DFT (r2SCAN) run on Al2In2N2PAs (Pmm2), (100)-plane biaxial strain: -1% finished: lattice constant a = 3.860 Å, lattice constant b = 7.026 Å, lattice constant c = 5.181 Å, density = 4.935 g/cm³, mean distance to the nearest neighbour = 2.133 Å, shortest distance from Al to its first shell of neighbours = 1.961 Å
r²SCAN+SOC run on LaIr2P2 (I4/mmm), at 6 GPa finished: density of states within about 0.2 eV of the Fermi level = 0.494 states/eV per atom
DFT-PBEsol run on Ni2CuAl (I4/mmm), (001)-plane biaxial strain: -1% finished: lowest optical phonon at the zone centre (negative if imaginary) = 199.4 cm⁻¹
hybrid DFT (HSE06) run on RbBrF2 (P6_3/mmc), (0001)-plane biaxial strain: +2% finished: calculated smallest direct gap = 4.703 eV, energy relative to the unstrained cell = 1.206 meV/atom, mean in-plane stress, positive in tension = 0.341 GPa
DFT (LDA) run on CdZn2S3 (P3m1), (11-20)-plane biaxial strain: +2.4% finished: calculated smallest direct gap = 1.024 eV
PBEsol0+SOC run on Ga5P2As2Sb (R3m), (10-10)-plane biaxial strain: +1% finished: volume = 22.6 Å³/atom
DFT (r2SCAN) run on Ca2SrI6 (P-62m) (remark: doubtful) finished: hole mass (harmonic mean over directions) = 2.231 m_e
r²SCAN+D3(BJ) run on Hf3SSe2Te3 (P3m1) finished: density of states within about 0.2 eV of the Fermi level = 0.157 states/eV per atom